{"formula": "tetragonal MnCo4Al5", "sg": "P4/mmm", "case": "(110) surface plane, 6.0-Å-thick slab", "xc": "r²SCAN", "remark": "doubtful", "work function [eV]": 4.81}
{"formula": "ZrTe", "case": "(110) film, about 10 Å thick", "xc": "PBEsol", "work function [eV]": 3.89}
{"formula": "Ca", "case": "(0001) slab, roughly 13 angstroms thick", "xc": "EV93", "work function [eV]": 2.90}
{"formula": "SnTe5", "case": "(100) slab, roughly 11 angstroms thick", "xc": "HSE06", "work function [eV]": 5.18}
{"formula": "orthorhombic Sc5Bi", "sg": "Cmmm", "case": "(010) surface plane, 7.0-Å-thick slab", "xc": "WC", "work function [eV]": 2.79}
{"formula": "orthorhombic WRhPt", "sg": "Imm2", "case": "(110) surface plane, 8.9-Å-thick slab", "xc": "r²SCAN", "work function [eV]": 5.14}
{"formula": "Y6AlTe2", "sg": "P-62m", "case": "(10-10) surface, 7.1 Å film", "xc": "LDA", "work function [eV]": 3.25}
{"formula": "PtAl2", "case": "(311) slab, approx. thickness 7 Å, Ni instead of the outermost Al", "xc": "WC", "work function [eV]": 4.03}
{"formula": "tetragonal CrRh8", "sg": "I4/mmm", "case": "(110) surface plane, 11.3-Å-thick slab", "xc": "rev-vdW-DF2", "work function [eV]": 5.19}
{"formula": "tetragonal PtAg3", "sg": "I4/mmm", "case": "(100) surface plane, 8.1-Å-thick slab", "xc": "WC", "work function [eV]": 4.69}
{"formula": "tetragonal NbMo2", "sg": "I4/mmm", "case": "(110) surface plane, 13.4-Å-thick slab", "xc": "HISS", "work function [eV]": 4.54}
{"formula": "ZrTiSe2Te2", "case": "P(Te) (site 4 of 4) in a sheet, substitution level 1/12", "xc": "AM05", "work function [eV]": 5.22}
{"formula": "monoclinic Ca3Ag2Ge4", "sg": "C2/m", "case": "(010) surface plane, 6.5-Å-thick slab", "xc": "BEEF-vdW", "work function [eV]": 3.93}
{"formula": "tetragonal NiCu3", "sg": "I4/mmm", "case": "(100) surface plane, 5.3-Å-thick slab", "xc": "r²SCAN", "work function [eV]": 4.73}
{"formula": "tetragonal GdCoSi3", "sg": "I4mm", "case": "(100) surface plane, 6.0-Å-thick slab", "xc": "HSE06", "work function [eV]": 4.11}
{"formula": "CoGa2Al6", "sg": "Immm", "case": "(110) surface, 13.5 Å film", "xc": "r²SCAN", "work function [eV]": 4.27}
{"formula": "LaRu2P2", "sg": "I4/mmm", "case": "(101) surface, 11.3 Å film", "xc": "LDA", "work function [eV]": 4.90}
{"formula": "Ag8Cu", "case": "(001) slab, ~11 Å thick ({311} of the parent cubic lattice), outermost Ag replaced by Zn", "xc": "AM05", "work function [eV]": 3.86}
{"formula": "HfCrN", "sg": "P4/nmm", "case": "(100) surface, 9.3 Å film", "xc": "MS1", "remark": "doubtful", "work function [eV]": 3.71}
{"formula": "orthorhombic SrAgAl2Si", "sg": "Imm2", "case": "(100) surface plane, 6.3-Å-thick slab", "xc": "LDA", "work function [eV]": 3.99}
{"formula": "Nb2Te3", "sg": "C2/m", "case": "(100) surface, 6.2 Å film", "xc": "PBEsol", "work function [eV]": 4.57}
{"formula": "tetragonal Rh2InSn", "sg": "I4/mmm", "case": "(100) surface plane, 8.7-Å-thick slab", "xc": "WC", "work function [eV]": 4.45}
{"formula": "monoclinic YPt2In", "sg": "P21/m", "case": "(010) surface plane, 4.4-Å-thick slab", "xc": "r²SCAN+SOC", "work function [eV]": 3.81}
{"formula": "Mo2Ru4CuAl", "sg": "R-3m", "case": "(11-20) surface, 10.6 Å film", "xc": "HSE06", "work function [eV]": 4.82}